Calculated properties

NbMoB (Cmcm), (111) surface by r2SCAN → vacuum work function 4.5 eV
L12 ZrIr3 (Pm-3m), (111) surface by r2SCAN → vacuum work function 4.7 eV
D022 VPd3 (I4/mmm), (001) surface by r2SCAN → vacuum work function 4.5 eV
Os2NbZr (Fm-3m), (111) slab by r2SCAN → vacuum work function 3.2 eV
Ru2Lu (Fd-3m), (111) slab by r2SCAN → vacuum work function 2.9 eV
Os2ScSb (Fm-3m), (110) slab by r2SCAN+rVV10 → vacuum work function 4.3 eV
Ti2NbAl (I4/mmm), (114) surface by r2SCAN → vacuum work function 4.4 eV
AuCu3-type YSn3 (Pm-3m), (111) surface by r2SCAN → vacuum work function 3.9 eV